Calculated properties

At the DFT-r2SCAN level, F trapped at a vacancy of B in ZrB2 in P6/mmm (F next to 3 Zr and 4 B, including the vacancy's formation, F taken from F2 gas, removed B referred to the pure element) (remark: not checked against measurements) shows a solution energy (without zero-point energy) of 2.50 eV and a solution energy (with zero-point energy) of 2.55 eV. At the r2SCAN+rVV10 level, the etch step (*Ge)2(*SiH)Ge• + CCl4(g) → (*Ge)2(*SiH)GeCl + CCl3(g) (the dangling bond taking Cl from CCl4) on H-terminated Si0.5Ge0.5(100)-(2×1) with one H per dimer atom (1.22 nm² cell) (remark: one random arrangement of the alloy) shows a zero-point correction to the activation barrier (from the adsorbed state) of -0.03 eV, a zero-point correction to the transition-state energy (relative to the separated reactants) of -0.02 eV, a zero-point correction to the adsorption energy before reaction of 0.01 eV and a zero-point correction to the reaction energy (from the separated reactants to the separated products) of -0.02 eV. According to DFT-HSE06, interstitial Ar in Si2CN4 in Aea2 (remark: the carriers may be the host's own; a lower state may be missing; a charge may not be stable; this method missed its lab check) has a lowest stable charge of -4 e. At the r2SCAN+rVV10 level, the band of the Hf-O stretch of O bonded to Hf and Si (mixed with the bend of SiH bonded to Hf and two O; the lower in wavenumber of 2 such; one mode per cell) at the reacting site after the step O-H* + SiH3(NSi2H6) → O-SiH3* + disilazane on (-111) facet of monoclinic HfO2 hydroxylated to 2.3 terminal and 2.3 bridging OH sites per nm² (1.3 nm² cell) (remark: the product may have lower forms) shows a mean length of the stretching bonds of 2.029 Å and a Cartesian force constant between the bond's two atoms (along the bond) of 11.4 eV/Å². At the TASK on r2SCAN geometries level, F-substituted cubic SrTiO3 (Pm-3m) ([F] = 1.0×10²¹ cm⁻³, 2.08% of O sites) (periodic array of neutral dopants, at the undoped r2SCAN lattice, no spin-orbit coupling) (remark: not checked against measurements; forms that distort the whole host were lower) shows a band velocity relative to the undoped band's (corrected for the array's band folding, at the Fermi surface) of 0.97, a spectral weight kept by the unfolded band (at the Fermi surface) of 98 %, a share of the band on F (at the Fermi surface) of 0.0 % and a share of the band on the replaced atom before doping (at the Fermi surface) of 0.0 %. At the DFT-r2SCAN level, an O atom (bonded to 3 Ga; 2.44 Å from the defect) at an O vacancy (charge +2; the missing O was bonded to 1 In and 3 Ga; nearest metals Ga at 2.2 Å, Ga at 2.3 Å, Ga at 2.3 Å, In at 2.7 Å and Ga at 3.0 Å) in amorphous indium gallium oxide with an atomic In:Ga ratio of 1:1 (remark: such values missed their lab check; a learned potential made the glass) shows a quadrupole coupling C_Q of ¹⁷O of 6.54 MHz and a field-gradient asymmetry η of 0.07. According to RPBE, GaAs in F-43m (in shear on (111) along [1-10], other stresses relaxed) has a true shear stress (at 1.4% shear strain) of 0.46 GPa, a true shear stress (at 3.5% shear strain) of 1.14 GPa, a true shear stress (at 7% shear strain) of 2.24 GPa, a true shear stress (at 10.5% shear strain) of 3.24 GPa, a true shear stress (at 14% shear strain) of 4.13 GPa and a true shear stress (at 17.5% shear strain) of 4.86 GPa. At the r2SCAN+rVV10 level, a neutral Te atom on As's site in unpassivated clean AlAs(110) surface (1.36 nm² cell) shows a mean length of the Te atom's bonds to the host (in the top atomic layer) of 2.66 Å, a mean length of the Te atom's bonds to the host (in the second atomic layer) of 2.69 Å, a mean length of the Te atom's bonds to the host (in the third atomic layer) of 2.70 Å, a mean length of the Te atom's bonds to the host (in the fourth atomic layer) of 2.69 Å and a mean length of the Te atom's bonds to the host (in the sixth atomic layer) of 2.68 Å. At the DFT-PBEsol level, random substitution of copper by chlorine in CuAl in #12 (6.0 per 100 lattice sites, or 12% of the Cu sites) (remark: the lattice partly rebuilt itself on relaxing) shows a typical distance from Cl to the nearest Cl of 3.93 Å, a typical distance from Cl to the nearest Cu of 2.82 Å, a typical distance from Cl to the nearest Al of 2.31 Å, a typical distance from Cu to the nearest Cu of 2.53 Å, a typical distance from Cu to the nearest Al of 2.45 Å and a typical distance from Al to the nearest Al of 2.75 Å. At the r2SCAN ΔSCF on r2SCAN+rVV10 geometries level, a C atom (in C2H3O2; bonded to 2 O and C) of the adsorbed product of the step OH* + AcOH → OAc* + H2O on bixbyite-phase In2O3(111) after hydroxylation, with 3.4 OH/nm² in bridging positions (coverage 0.56 per nm²) (remark: not checked against measurements; the product may have lower forms) shows an initial-state part of the C 1s shift (relative to C bonded to 2 O and C in gaseous AcOH) of -0.40 eV. According to DFT-r2SCAN, an O atom (neighbours Ga at 1.84 Å (which has 4 O), Ga at 1.86 Å (5 O), Zn at 1.92 Å (3 O); 2.78 Å from the defect) at interstitial H (charge -1; as H on metal; nearest metals Zn at 1.6 Å, Zn at 1.7 Å, Ga at 2.5 Å, Zn at 2.5 Å and Ga at 3.0 Å) in amorphous indium gallium zinc oxide with an atomic ratio of In:Ga:Zn = 2:1:3 (remark: not checked against measurements; a learned potential made the glass; usually not the lowest form at this charge; without the cell's charged background, about 0.2 eV higher per unit of positive charge; with the core hole its sign may differ) has an initial-state O 1s binding-energy shift (relative to its element's mean in the defect-free film) of -0.15 eV and an initial-state O 1s binding-energy shift (relative to the same atom without the defect) of -0.44 eV. According to r2SCAN+rVV10, the etch step CF3I(g) → CF2 (on 1 Al) + F (on 1 Al) + I (on 1 Al), where the CF2 is held only through its F, with no bond from its C to the surface (CF3I breaking its C-I bond) on (10-10) face of AlN with no preadsorbed species (0.93 nm² cell) (remark: not checked against measurements) has an activation barrier (from the adsorbed state) of 0.94 eV and a transition-state energy (relative to the separated reactants) of -0.17 eV. At the DFT-r2SCAN level, an O atom (bonded to 3 In and 1 Zn; 2.83 Å from the defect) at interstitial H (charge -1; as a hydroxyl; nearest metals Ga at 2.3 Å, In at 2.5 Å, Ga at 2.5 Å, In at 2.6 Å and In at 2.9 Å) in amorphous indium gallium zinc oxide with an atomic ratio of In:Ga:Zn = 3:2:1 (remark: such values missed their lab check; a learned potential made the glass; metals trap two of the electrons, and in HSE06 such forms are almost never as stable as charge +1; includes a lasting rearrangement of the glass; the sign means little, as η is near 1) shows a quadrupole coupling C_Q of ¹⁷O of -1.44 MHz and a field-gradient asymmetry η of 0.95. At the harmonic transition-state theory on optB88-vdW//rev-vdW-DF2 level, loss of one H atom from adsorbed CH2NH to the surface, forming CH2N* and H*, on Al-terminated Ni2Al3(10-11) (remark: the same calculation in rev-vdW-DF2 missed its lab check on barriers; the surface itself rearranges) shows a log10 of the forward rate constant in s⁻¹ (200 °C) of -1.9, a log10 of the forward rate constant in s⁻¹ (300 °C) of 0.8, a log10 of the forward rate constant in s⁻¹ (400 °C) of 2.7, a log10 of the backward rate constant in s⁻¹ (300 °C, per site at unit coverages) of -1.9 and a log10 of the reaction probability per collision from the gas (300 °C) of 0.0. At the r2SCAN with semicore states level, an O atom (bonded to 1 In and 2 Ga at 1.83 to 2.34 Å) in amorphous indium gallium oxide with an atomic In:Ga ratio of 1:5 (defect-free, quenched sample 3) (remark: such values missed their lab check; a learned potential made the glass) shows a quadrupole coupling C_Q of ¹⁷O of 5.70 MHz. At the LC-ωPBE-D3(BJ)/SMD//B3LYP-D4 level, H3O⁺-mediated W–O bond hydrolysis in WO2(OH)–OWO2OH (WO3 cluster model) in aqueous solution (4 further explicit waters, etchant at 1 mol/L, hydrolysis) (remark: this method missed its lab check; the vibrations don't confirm a saddle; includes the metal's uptake of water; the metal may hold too few waters; forms with a further bridge, which can be much lower, were left out) shows a Gibbs energy of the transition state relative to the separated reactants (W-O breaks, 25 °C) of 6.9 kJ/mol.